With HSE06 ΔSCF on r2SCAN geometries, we obtain for a Zn atom (neighbours O at 1.95, 1.99, 2.03 and 2.04 Å; nearest metal Zn at 2.95 Å; 2.43 Å from the defect) at interstitial H (charge +1; as a hydroxyl; nearest metals Ga at 2.3 Å, Zn at 2.4 Å, Zn at 2.5 Å, Ga at 2.6 Å and Zn at 3.2 Å) in amorphous InGaZnO₄ cooled from the melt at 3 K/ps (remark: not checked against measurements; a learned potential made the glass; without the cell's charged background, about 0.2 eV higher per unit of positive charge) a ΔBE(Zn 2p) relative to the Zn mean in the defect-free film of 0.48 eV.

Calculations on a metal with a share of the trapped electrons at an O vacancy holding one H (charge -1; with two electrons trapped on metals) in amorphous phase of In-Ga-Zn-O with 1:1:4 cation stoichiometry with HSE06 ΔSCF on r2SCAN geometries (remark: not checked against measurements; a learned potential made the glass; without the cell's charged background, about 0.2 eV higher per unit of positive charge; most sites may ionize in a larger cell; some sites include a lasting rearrangement of the glass; most sites are probably less stable than at charge +1) yield a mean shift in Zn 2p core-electron binding energy (ΔCEBE) across the 3 sites whose first coordination shell is 2 O, measured from the Zn average in the defect-free film of 0.10 eV and a mean shift in Zn 2p core-electron binding energy (ΔCEBE) across the 6 sites whose first coordination shell is 3 O, measured from the Zn average in the defect-free film of -0.09 eV.

Calculations on the metal atom (of those within 4 Å) whose 1s level changes most at interstitial H (charge +1) in amorphous phase of In-Ga-Zn-O with 4:2:3 cation stoichiometry with LAK ΔSCF on r2SCAN geometries (remark: not checked against measurements; a learned potential made the glass; without the cell's charged background, about 0.2 eV higher per unit of positive charge; some sites include a lasting rearrangement of the glass) yield a site-averaged Zn 2p CLS (11 Zn sites, site BE minus mean Zn BE in the defect-free film) of 0.32 eV, a minimum Zn 2p core-level binding-energy shift over 11 Zn sites (relative to the Zn mean in the defect-free film) of 0.01 eV and a Zn 2p core-level binding energy shift relative to the Zn average in the defect-free film (maximum over 11 sites where the atom is Zn) of 0.77 eV.

Calculations on a Zn atom (with a share of the trapped electrons; neighbours O at 1.94 and 2.01 Å; nearest metal Zn at 2.50 Å; 3.21 Å from the defect) at an O vacancy holding one H (charge -1; as H on metal; the missing O was bonded to 1 Ga and 2 Zn; nearest metals Ga at 1.8 Å, Zn at 2.0 Å, Zn at 2.6 Å, Zn at 3.2 Å and Zn at 3.7 Å) in amorphous phase of In-Ga-Zn-O with 1:1:2 cation stoichiometry with HSE06 ΔSCF on r2SCAN geometries (remark: not checked against measurements; a learned potential made the glass; it may ionize in a larger cell; metals trap two of the electrons, and in HSE06 such forms are almost never as stable as charge +1; includes a lasting rearrangement of the glass; without the cell's charged background, about 0.2 eV higher per unit of positive charge) yield a ΔBE(Zn 2p) relative to the Zn mean in the defect-free film of -0.08 eV.

With HSE06 ΔSCF on r2SCAN geometries, we obtain for a Zn atom (neighbours O at 1.87, 1.97, 1.99 and 2.00 Å; nearest metal Zn at 3.08 Å; 2.41 Å from the defect) at interstitial H (charge +1; as a hydroxyl; nearest metals Zn at 2.4 Å, In at 2.4 Å, Zn at 2.5 Å, Zn at 2.7 Å and Zn at 2.7 Å) in amorphous phase of In-Ga-Zn-O with 1:3:2 cation stoichiometry (remark: not checked against measurements; a learned potential made the glass; without the cell's charged background, about 0.2 eV higher per unit of positive charge) a ΔBE(Zn 2p) relative to the Zn mean in the defect-free film of -0.04 eV.

Calculations on the germanium-zinc pair (Ge_{Si}–Zn_{Si}) in c-Si (charge -2, atom: Zn with 3 Si at 2.33 to 2.34 Å and 1 Ge at 2.39 Å, part of the defect) with HSE06 ΔSCF on r2SCAN geometries (remark: such values missed their lab check, which had only other elements; one k-point can split like atoms by about 0.3 eV) yield a Zn 2p core-level binding energy shift relative to substitutional Zn on the Si site in charge state -2 of 0.00 eV.

Calculations on a Zn atom (neighbours O at 1.88, 1.88, 2.11 and 2.25 Å; nearest metal Ga at 2.99 Å; 2.56 Å from the defect) at an O vacancy (charge +2; the missing O was bonded to 1 Ga and 2 Zn; nearest metals Ga at 1.8 Å, Zn at 2.6 Å, Zn at 3.0 Å, Zn at 3.3 Å and Zn at 3.5 Å) in amorphous phase of In-Ga-Zn-O with 1:3:6 cation stoichiometry with HSE06 ΔSCF on r2SCAN geometries (remark: not checked against measurements; a learned potential made the glass; includes a lasting rearrangement of the glass; without the cell's charged background, about 0.2 eV higher per unit of positive charge) yield a ΔBE(Zn 2p) relative to the Zn mean in the defect-free film of 0.37 eV.

With HSE06 ΔSCF, we obtain for a Zn atom (bonded to 4 O at 1.88 to 2.16 Å; 6.1 Å into the amorphous InGaZnO4 from the interface) in a stack of amorphous HfO2 on amorphous InGaZnO4 (remark: atoms' shifts narrowly missed their lab check; one small model of the interface) an EB − ⟨EB⟩ for Zn 2p (average taken inside the amorphous InGaZnO₄) of 0.38 eV.